Simulation summary

Task: estimate the r2SCAN result for Pb$_{2}$TeO$_{5}$ (C2/c).
Answer: number of 6s electrons per lead atom in filled states 1.8, Pb 6s-band center vs. VBM (occupied states) -5.38 eV, number of 6p electrons per lead atom in filled states 0.9, Pb 6p-band center vs. VBM (occupied states) -3.21 eV, number of 5s electrons per tellurium atom in filled states 0.7 and Te 5s-band center vs. VBM (occupied states) -9.87 eV

Q: What does r²SCAN+U give for Ce3CCl5 (C2/c)?
A: The number of 5d electrons per cerium atom in filled states is 1.7, the number of 4f electrons per cerium atom in filled states is 1.2, the Ce 4f-band center vs. VBM (occupied states) is -0.40 eV, the number of 2p electrons per carbon atom in filled states is 3.1, the C 2p-band center vs. VBM (occupied states) is -1.12 eV and the number of 3p electrons per chlorine atom in filled states is 5.4.

Q: What does r²SCAN+rVV10 give for C20H17F5N2O2 (P1)?
A: The number of 2p electrons per carbon atom in filled states is 2.7, the C 2p-band center vs. VBM (occupied states) is -5.03 eV, the number of 1s electrons per hydrogen atom in filled states is 0.7, the H 1s-band center vs. VBM (occupied states) is -5.07 eV, the number of 2p electrons per oxygen atom in filled states is 4.1 and the O 2p-band center vs. VBM (occupied states) is -4.26 eV.

Q: What does r²SCAN+rVV10 give for NbRhTe4 (Pmn21)?
A: The number of 5p electrons per tellurium atom in filled states is 4.1 and the centre of gravity of the occupied Te 5p states with respect to the Fermi energy is -3.33 eV.

Task: estimate the r2SCAN result for ScZrGe (P4/nmm).
Answer: number of 3d electrons per scandium atom in filled states 1.7, centre of gravity of the occupied Sc 3d states with respect to the Fermi energy -1.72 eV, number of 4d electrons per zirconium atom in filled states 3.2, centre of gravity of the occupied Zr 4d states with respect to the Fermi energy -1.59 eV, number of 4s electrons per germanium atom in filled states 1.4 and centre of gravity of the occupied Ge 4s states with respect to the Fermi energy -8.62 eV

Q: What does r2SCAN give for La$_{2}$ScPd$_{3}$Sn$_{4}$ (P$\bar{4}$m2)?
A: The number of 5d electrons per lanthanum atom in filled states is 2.0, the centre of gravity of the occupied La 5d states with respect to the Fermi energy is -2.12 eV, the number of 4f electrons per lanthanum atom in filled states is 0.2, the centre of gravity of the occupied La 4f states with respect to the Fermi energy is -1.42 eV, the number of 3d electrons per scandium atom in filled states is 1.7 and the centre of gravity of the occupied Sc 3d states with respect to the Fermi energy is -1.54 eV.

Q: What does r2SCAN give for Hf$_{2}$ZrNi$_{2}$Pd$_{2}$Sb$_{4}$ (Pm)?
A: The number of 5d electrons per hafnium atom in filled states is 3.1, the centre of gravity of the occupied Hf 5d states with respect to the Fermi energy is -2.91 eV, the number of 4d electrons per zirconium atom in filled states is 3.1, the centre of gravity of the occupied Zr 4d states with respect to the Fermi energy is -2.66 eV, the number of 3d electrons per nickel atom in filled states is 8.9 and the centre of gravity of the occupied Ni 3d states with respect to the Fermi energy is -2.29 eV.

Task: estimate the r2SCAN result for MnFe$_{2}$Ga$_{3}$ (Cmmm).
Answer: number of 4p electrons per gallium atom in filled states 2.5 and centre of gravity of the occupied Ga 4p states with respect to the Fermi energy -4.23 eV

Q: What does r2SCAN give for CaCu3Se3 (R-3)?
A: The number of 3d electrons per copper atom in filled states is 9.7, the centre of gravity of the occupied Cu 3d states with respect to the Fermi energy is -2.15 eV, the number of 4p electrons per selenium atom in filled states is 5.0 and the centre of gravity of the occupied Se 4p states with respect to the Fermi energy is -3.38 eV.

Task: estimate the r2SCAN result for NiTe (R3m).
Answer: number of 3d electrons per nickel atom in filled states 8.9, centre of gravity of the occupied Ni 3d states with respect to the Fermi energy -2.22 eV, number of 5s electrons per tellurium atom in filled states 1.8, centre of gravity of the occupied Te 5s states with respect to the Fermi energy -12.30 eV, number of 5p electrons per tellurium atom in filled states 4.3 and centre of gravity of the occupied Te 5p states with respect to the Fermi energy -4.20 eV

Q: What does r2SCAN give for ScTiNi$_{4}$Ga$_{2}$ (P$\bar{6}$m2)?
A: The number of 3d electrons per scandium atom in filled states is 1.9, the centre of gravity of the occupied Sc 3d states with respect to the Fermi energy is -2.05 eV, the number of 3d electrons per titanium atom in filled states is 2.8, the centre of gravity of the occupied Ti 3d states with respect to the Fermi energy is -2.02 eV, the number of 3d electrons per nickel atom in filled states is 8.8 and the centre of gravity of the occupied Ni 3d states with respect to the Fermi energy is -2.03 eV.

Task: estimate the r2SCAN result for Zr3IrPdAuZn3 (P-6).
Answer: number of 5d electrons per gold atom in filled states 9.6, centre of gravity of the occupied Au 5d states with respect to the Fermi energy -5.29 eV, number of 3d electrons per zinc atom in filled states 9.9 and centre of gravity of the occupied Zn 3d states with respect to the Fermi energy -7.32 eV

Task: estimate the r2SCAN result for Ta$_{4}$AlGeC$_{2}$ (P$\bar{6}$m2).
Answer: number of 5d electrons per tantalum atom in filled states 4.0, centre of gravity of the occupied Ta 5d states with respect to the Fermi energy -3.68 eV, number of 3p electrons per aluminum atom in filled states 2.2, centre of gravity of the occupied Al 3p states with respect to the Fermi energy -3.39 eV, number of 4s electrons per germanium atom in filled states 1.3 and centre of gravity of the occupied Ge 4s states with respect to the Fermi energy -9.51 eV

Task: estimate the r2SCAN result for KSi$_{2}$O$_{4}$(OH) (C2/m).
Answer: number of 2p electrons per oxygen atom in filled states 5.2 and O 2p-band center vs. VBM (occupied states) -2.68 eV

Q: What does r2SCAN give for VPd$_{6}$Sn (P4/mmm)?
A: The number of 3d electrons per vanadium atom in filled states is 3.6, the centre of gravity of the occupied V 3d states with respect to the Fermi energy is -2.00 eV, the number of 4d electrons per palladium atom in filled states is 9.3, the centre of gravity of the occupied Pd 4d states with respect to the Fermi energy is -3.04 eV, the number of 5s electrons per tin atom in filled states is 1.4 and the centre of gravity of the occupied Sn 5s states with respect to the Fermi energy is -7.77 eV.

Q: What does r2SCAN give for Nb$_{2}$WFe$_{5}$B$_{2}$ (P4/mbm)?
A: The number of 2p electrons per boron atom in filled states is 2.7 and the centre of gravity of the occupied B 2p states with respect to the Fermi energy is -4.24 eV.

Task: estimate the r2SCAN result for Ca$_{2}$MgPt$_{2}$In$_{3}$ (Cm).
Answer: number of 5d electrons per platinum atom in filled states 9.2, centre of gravity of the occupied Pt 5d states with respect to the Fermi energy -3.29 eV, number of 5s electrons per indium atom in filled states 1.3, centre of gravity of the occupied In 5s states with respect to the Fermi energy -5.71 eV, number of 5p electrons per indium atom in filled states 2.6 and centre of gravity of the occupied In 5p states with respect to the Fermi energy -2.72 eV

Q: What does r2SCAN give for BaGdZn$_{3}$GaO$_{7}$ (P6$_{3}$mc)?
A: The number of 2p electrons per oxygen atom in filled states is 5.2 and the O 2p-band center vs. VBM (occupied states) is -2.41 eV.

Task: estimate the r2SCAN result for Sc2Mn3Si4 (P21/c).
Answer: number of 3d electrons per scandium atom in filled states 2.1, centre of gravity of the occupied Sc 3d states with respect to the Fermi energy -2.36 eV, number of 3d electrons per manganese atom in filled states 5.9, centre of gravity of the occupied Mn 3d states with respect to the Fermi energy -2.50 eV, number of 3p electrons per silicon atom in filled states 3.1 and centre of gravity of the occupied Si 3p states with respect to the Fermi energy -3.66 eV

Task: estimate the r²SCAN+rVV10 result for CsTl2CaCl5 (Immm).
Answer: number of 5p electrons per cesium atom in filled states 6.0, Cs 5p-band center vs. VBM (occupied states) -6.79 eV, number of 6s electrons per thallium atom in filled states 2.0, Tl 6s-band center vs. VBM (occupied states) -3.00 eV, number of 6p electrons per thallium atom in filled states 0.7 and number of 3p electrons per chlorine atom in filled states 5.6

Q: What does r²SCAN+rVV10 give for Au2 I8 U1 (P-1)?
A: The number of 5d electrons per gold atom in filled states is 9.6, the centre of gravity of the occupied Au 5d states with respect to the Fermi energy is -3.31 eV, the number of 6d electrons per uranium atom in filled states is 2.7, the number of 5f electrons per uranium atom in filled states is 2.9, the centre of gravity of the occupied U 5f states with respect to the Fermi energy is -1.05 eV and the number of 5p electrons per iodine atom in filled states is 5.1.

Q: What does r2SCAN give for Cr$_{5}$Te$_{6}$Se$_{2}$ (C2/m)?
A: The number of 3d electrons per chromium atom in filled states is 4.9, the centre of gravity of the occupied Cr 3d states with respect to the Fermi energy is -2.04 eV, the number of 5s electrons per tellurium atom in filled states is 1.8, the centre of gravity of the occupied Te 5s states with respect to the Fermi energy is -11.07 eV, the number of 5p electrons per tellurium atom in filled states is 4.4 and the centre of gravity of the occupied Te 5p states with respect to the Fermi energy is -2.67 eV.

Q: What does r2SCAN give for Cu$_{6}$ScO$_{8}$Cl (Fm$\bar{3}$m)?
A: The number of 2p electrons per oxygen atom in filled states is 5.0 and the centre of gravity of the occupied O 2p states with respect to the Fermi energy is -4.34 eV.

Task: estimate the r2SCAN result for Co$_{5}$GaAl$_{2}$B$_{2}$ (P4/mbm).
Answer: number of 3d electrons per cobalt atom in filled states 8.0, centre of gravity of the occupied Co 3d states with respect to the Fermi energy -2.27 eV, number of 4s electrons per gallium atom in filled states 1.1, centre of gravity of the occupied Ga 4s states with respect to the Fermi energy -7.93 eV, number of 4p electrons per gallium atom in filled states 2.5 and centre of gravity of the occupied Ga 4p states with respect to the Fermi energy -4.42 eV